First-principles data

With RPBE, we obtain for As diffusion along the Σ11 (113)[1-10] symmetric tilt grain boundary in fcc Rh (remark: the same calculation in r2SCAN missed its lab check) a segregation energy relative to the most stable site in bulk Rh (negative = favourable) of -0.45 eV.

Calculations on F diffusion along the Rh(111)/Si-terminated 3C-SiC(111) coincidence interface (coincidence-site match of 4:3 surface cells, θ = 30°, SiC strain 0.7%, 0.7%) with RPBE (remark: the same calculation in r2SCAN missed its lab check; an idealized interface) yield a segregation energy relative to the most stable site in bulk Rh (negative = favourable) of -2.18 eV.